First-principles data

D019 Co3Mo
functional: DFT (r2SCAN)
average DOS within approximately ±0.4 eV of the Fermi level: 0.712 states/eV per atom
spin polarisation of the electronic states near the Fermi level: 7.00 %
largest on-site spin moment: 0.646 Bohr magnetons

InSiO3 (P-31m)
functional: SevenNet-l3i5 (machine-learned potential)
elastic stiffness constant C44: 16.43 GPa
Voigt-Reuss-Hill Poisson ratio ν_VRH: 0.349
longitudinal sound velocity vl (polycrystalline): 6.276 km/s
polycrystalline shear wave velocity: 3.020 km/s
elastic Debye temperature θD: 422.3 K

Zr8N3O2 (C2/m)
functional: WC
average DOS within approximately ±0.4 eV of the Fermi level: 0.531 states/eV per atom

NaLuS2 (R-3m)
functional: HSEsol
computed band gap Eg: 3.19 eV